gaseous MoO2Cl(NEtMe) (name: chloro(ethylmethylamido)dioxomolybdenum) was studied in ωB97M-V//ωB97X-D3(BJ) (remark: the ion is at best metastable), where its energy of the relaxed cation relative to the cation at the neutral geometry equals -0.54 eV.

SiF2I_ad → SiFI_ad + F_ad on IrSi (011) (Si-terminated, axes b < a < c) was studied in optB88-vdW//rev-vdW-DF2 (remark: not checked against measurements), where its reaction energy with each species adsorbed separately equals -0.46 eV.

Within harmonic transition-state theory on RPBE//rev-vdW-DF2, CHCC(a) → CH(a) + C2(a), CoAl(110), Al/Co termination (remark: the barrier may be too low, as DFT didn't follow the whole path) is found to have a log10(kf/s⁻¹) at 200 °C of 5.9, a log10(kf/s⁻¹) at 300 °C of 7.1 and a log10(kf/s⁻¹) at 400 °C of 8.0.

Within LAK + Landauer transport, F at the symmetric (10-12)[1-210] tilt GB in Ru (hcp) (occupying Ru lattice sites, 5.84 solutes per nm²) (remark: the same calculation in r2SCAN missed its lab check on pure metals' clean boundaries; the solute changed the boundary's structure) is found to have a segregation-induced change in GB specific resistance of 0.175 fΩ m², a specific resistance of 0.724 fΩ m², a ⟨R⟩, average electron reflection probability of 55.9 % and a Landauer conductance per unit area of 0.7713 ×10¹⁵ S/m².